Calculated properties

F_O in a-In2O3, O site, d(In–O) = 2.09, 2.10, 2.17 Å in the defect-free cell | HSE06 (relaxed in HSE06) (remark: a learned potential made the glass; not checked against measurements; one site in one model) | reaction energy of filling the O vacancy (negative if favourable) (from ½F2, charge 0 when empty and +1 when filled, Fermi level at the conduction band minimum) -5.10 eV | reaction energy of filling the O vacancy (negative if favourable) (from ½F2, charge +2 when empty and +1 when filled, Fermi level at the conduction band minimum) -4.30 eV